{"compound": "Ca2PdAu", "space_group": "Amm2", "method": "GGA-PBEsol", "remark": "without LO-TO splitting", "maximum zone-center phonon frequency (no LO-TO splitting) [1/cm]": 200}
{"compound": "Ti2TaGe3", "space_group": "Pmmm", "method": "HSE12s", "remark": "without LO-TO splitting", "maximum zone-center phonon frequency (no LO-TO splitting) [1/cm]": 292}
{"compound": "HfGeSe4", "space_group": "I4_1/a", "method": "SevenNet-l3i5 (machine-learned potential)", "remark": "without LO-TO splitting", "maximum zone-center phonon frequency (no LO-TO splitting) [1/cm]": 217}
{"compound": "Ti2MnVPt4", "space_group": "Cmmm", "method": "r²SCAN", "remark": "without LO-TO splitting", "maximum zone-center phonon frequency (no LO-TO splitting) [1/cm]": 282}
{"compound": "Sr2Ca2Bi2S", "space_group": "I4/mmm", "method": "PET-MAD-S 1.6 (machine-learned potential)", "remark": "without LO-TO splitting", "maximum zone-center phonon frequency (no LO-TO splitting) [1/cm]": 380}
{"compound": "ordered MgZr0.5Ti0.5", "space_group": "P4mm", "method": "GGA-PBEsol", "remark": "without LO-TO splitting", "maximum zone-center phonon frequency (no LO-TO splitting) [1/cm]": 244}
{"compound": "Mn2As (dimanganese arsenide)", "space_group": "P4/nmm", "system": "+1% uniaxial strain along [100]", "method": "r²SCAN", "remark": "without LO-TO splitting", "maximum zone-center phonon frequency (no LO-TO splitting) [1/cm]": 265}
{"compound": "Al3BN2As2", "space_group": "P3m1", "method": "HISS", "remark": "without LO-TO splitting", "maximum zone-center phonon frequency (no LO-TO splitting) [1/cm]": 932}
{"compound": "AgInTe2O8", "space_group": "C2/m", "system": "-1.5% biaxial strain in the (001) plane", "method": "PET-MAD-S 1.6 (machine-learned potential)", "remark": "without LO-TO splitting", "maximum zone-center phonon frequency (no LO-TO splitting) [1/cm]": 831}
{"compound": "MgCdSTe", "space_group": "P3m1", "system": "+1% uniaxial strain along [0001]", "method": "PET-OMat-S+D3(BJ) (machine-learned potential)", "remark": "without LO-TO splitting", "maximum zone-center phonon frequency (no LO-TO splitting) [1/cm]": 347}
{"compound": "MgHgTe2", "space_group": "P-4m2", "system": "+1% biaxial strain in the (001) plane", "method": "r²SCAN", "remark": "without LO-TO splitting", "maximum zone-center phonon frequency (no LO-TO splitting) [1/cm]": 245}
{"compound": "alpha-ditantalum carbide", "space_group": "P-3m1", "system": "+1.6% biaxial strain in the (11-20) plane, other dimensions held", "method": "MACE-MPA-0 (machine-learned potential)", "remark": "without LO-TO splitting", "maximum zone-center phonon frequency (no LO-TO splitting) [1/cm]": 544}
{"compound": "NbOsSb", "space_group": "F-43m", "method": "PET-OMat-S (machine-learned potential)", "remark": "without LO-TO splitting", "maximum zone-center phonon frequency (no LO-TO splitting) [1/cm]": 192}
{"compound": "InGa3P4", "space_group": "Pm", "system": "at 6 GPa", "method": "r²SCAN", "remark": "without LO-TO splitting", "maximum zone-center phonon frequency (no LO-TO splitting) [1/cm]": 418}
{"compound": "vacancy-ordered double perovskite Rb2PdCl6", "space_group": "Fm-3m", "method": "GGA-PBEsol", "remark": "without LO-TO splitting", "maximum zone-center phonon frequency (no LO-TO splitting) [1/cm]": 344}
{"compound": "HfZrGe2As2", "space_group": "P4mm", "method": "MACE-MPA-0 (machine-learned potential)", "remark": "without LO-TO splitting", "maximum zone-center phonon frequency (no LO-TO splitting) [1/cm]": 212}
{"compound": "NaCuHgSnS4", "space_group": "I-4", "method": "GGA-PBEsol", "remark": "without LO-TO splitting", "maximum zone-center phonon frequency (no LO-TO splitting) [1/cm]": 333}
{"compound": "BeZn3S4", "space_group": "P-43m", "method": "GGA-PBEsol", "remark": "without LO-TO splitting", "maximum zone-center phonon frequency (no LO-TO splitting) [1/cm]": 507}
{"compound": "CrB-type YGe", "space_group": "Cmcm", "system": "+1.6% biaxial strain in the (001) plane", "method": "PET-OMAD-S (machine-learned potential)", "remark": "without LO-TO splitting", "maximum zone-center phonon frequency (no LO-TO splitting) [1/cm]": 204}
{"compound": "CaPdGa2Sn", "space_group": "I4mm", "system": "on the lattice of CaPdGa2Ge", "method": "PET-OMat-S (machine-learned potential)", "remark": "without LO-TO splitting", "maximum zone-center phonon frequency (no LO-TO splitting) [1/cm]": 226}
{"compound": "NbCu2", "space_group": "Immm", "method": "GGA-PBEsol", "remark": "without LO-TO splitting", "maximum zone-center phonon frequency (no LO-TO splitting) [1/cm]": 232}
{"compound": "KLi2F3", "space_group": "Immm", "system": "-0.8% biaxial strain in the (010) plane", "method": "HISS", "remark": "without LO-TO splitting", "maximum zone-center phonon frequency (no LO-TO splitting) [1/cm]": 498}
{"compound": "Zr3SSeTe4", "space_group": "P3m1", "method": "rVV10", "remark": "without LO-TO splitting", "maximum zone-center phonon frequency (no LO-TO splitting) [1/cm]": 267}
{"compound": "Ga2NSb", "space_group": "Pmc2_1", "system": "-2.4% uniaxial strain along [100]", "method": "r²SCAN", "remark": "without LO-TO splitting", "maximum zone-center phonon frequency (no LO-TO splitting) [1/cm]": 555}
{"compound": "Nb5Mo", "space_group": "Cmmm", "system": "-1.2% uniaxial strain along [010]", "method": "MACE-MPA-0 (machine-learned potential)", "remark": "without LO-TO splitting", "maximum zone-center phonon frequency (no LO-TO splitting) [1/cm]": 224}
{"compound": "RbAu", "space_group": "Fm-3m", "system": "on the lattice of CsAu", "method": "DFT-LDA", "remark": "without LO-TO splitting", "maximum zone-center phonon frequency (no LO-TO splitting) [1/cm]": 62}
{"compound": "ZrAl2Si", "space_group": "I4/mmm", "method": "HSE", "remark": "without LO-TO splitting", "maximum zone-center phonon frequency (no LO-TO splitting) [1/cm]": 337}
{"compound": "ScInSe2", "space_group": "R-3m", "method": "GGA-PBEsol", "remark": "without LO-TO splitting", "maximum zone-center phonon frequency (no LO-TO splitting) [1/cm]": 272}
{"compound": "Fe2RuZn3", "space_group": "P4/mmm", "method": "SevenNet-l3i5 (machine-learned potential)", "remark": "doubtful: it relaxed to a cell whose proportions differ from the given one's by over 8%; without LO-TO splitting", "maximum zone-center phonon frequency (no LO-TO splitting) [1/cm]": 248}
{"compound": "Pb3ZnSe2Te2", "space_group": "R3m", "method": "GGA-PBEsol", "remark": "without LO-TO splitting", "maximum zone-center phonon frequency (no LO-TO splitting) [1/cm]": 145}
{"compound": "La2PbSnO6", "space_group": "R-3", "method": "r²SCAN", "remark": "without LO-TO splitting", "maximum zone-center phonon frequency (no LO-TO splitting) [1/cm]": 610}
{"compound": "TiAl (titanium monoaluminide)", "space_group": "Pm-3m", "system": "on the lattice of FeAl", "method": "HSE", "remark": "without LO-TO splitting", "maximum zone-center phonon frequency (no LO-TO splitting) [1/cm]": 501}